Simulation summary

When tetragonal Ga3Al2N2P3 (I-4m2) is calculated with DFT (PBEsol), the lowest q = 0 optical phonon frequency ν_opt (minus sign if imaginary) is 81.01 cm^-1. When Ta3ZrW2C3 (P3m1) is calculated with DFT (PBEsol), the lowest q = 0 optical phonon frequency ν_opt (minus sign if imaginary) is 30.29 cm^-1. We ran PET-OMat-S (machine-learned potential) on tetragonal InGa3P2Sb2 (P-4m2) and found that its lowest q = 0 optical phonon frequency ν_opt (minus sign if imaginary) is 49.14 cm^-1. We ran DFT (PBEsol) on hexagonal Ti2NbC2Si (P-6m2) and found that its lowest q = 0 optical phonon frequency ν_opt (minus sign if imaginary) is 89.87 cm^-1, its phonon contribution to the basal-plane electrical resistivity at 300 K is 45.18 μΩ·cm, its c-axis resistivity due to electron-phonon scattering at 300 K is 50.17 μΩ·cm, its electron-phonon coupling constant λ is 0.684 and its electron MFP at 300 K is 3.914 nm. We ran WC on orthorhombic AuGaSSe (I212121) and found that its lowest q = 0 optical phonon frequency ν_opt (minus sign if imaginary) is -31.87 cm^-1. In the lab, unstrained CuAlO2 (delafossite, R-3m) shows a thermal conductivity of 3.5 W/(m K) (298 K, bulk material) and a thermal conductivity of 3.5 W/(m K) (298 K). We ran DFT (PBEsol) on delafossite CuAlO2 (R-3m) (-3% biaxial strain in the (11-20) plane) and found that its lowest q = 0 optical phonon frequency ν_opt (minus sign if imaginary) is 141.8 cm^-1, its directionally averaged lattice thermal conductivity κ_L at 300 K is 66.92 W m-1 K-1, its phonon thermal conductivity κ_ph in the plane normal to c at 300 K is 63.91 W m-1 K-1, its κ_ph ∥ c at 300 K is 72.95 W m-1 K-1 and its average κ_L at 300 K (isotopically pure) is 68.11 W m-1 K-1. When cubic CsPN2 (Fd-3m) is calculated with MACE-MPA-0 (machine-learned potential), the lowest q = 0 optical phonon frequency ν_opt (minus sign if imaginary) is 136.3 cm^-1. We ran DFT (PBEsol) on Ga2O3 (Pbcn) (+2% uniaxial strain along [001], other dimensions held) and found that its lowest q = 0 optical phonon frequency ν_opt (minus sign if imaginary) is 130.0 cm^-1. We ran r2SCAN meta-GGA on tetragonal ordered Cs0.5Li0.5I (P4/nmm) (uniaxial strain ∥ [001]: +3%, transverse dimensions constant) and found that its lowest q = 0 optical phonon frequency ν_opt (minus sign if imaginary) is 21.57 cm^-1, its orientationally averaged electronic relative permittivity ε_r,∞ is 2.967, its directionally averaged long-wavelength refractive index is 1.723 and its birefringence Δn (n_e − n_o) is -0.043. When tetragonal RbNaLi2Se2 (rubidium sodium lithium selenide) (P4mm) is calculated with DFT (PBEsol), the lowest q = 0 optical phonon frequency ν_opt (minus sign if imaginary) is 73.34 cm^-1, the directionally averaged lattice thermal conductivity κ_L at 300 K is 1.499 W m-1 K-1, the phonon thermal conductivity κ_ph in the plane normal to c at 300 K is 1.911 W m-1 K-1, the κ_ph ∥ c at 300 K is 0.676 W m-1 K-1 and the average κ_L at 300 K (isotopically pure) is 1.515 W m-1 K-1. We ran MACE-MPA-0 (machine-learned potential) on GdSnN (P4/nmm) and found that its lowest q = 0 optical phonon frequency ν_opt (minus sign if imaginary) is 11.12 cm^-1. When tetragonal BaMgGeSe4 (P4/nbm) is calculated with PET-OMAD-S+D3(BJ) (machine-learned potential), the lowest q = 0 optical phonon frequency ν_opt (minus sign if imaginary) is 22.93 cm^-1.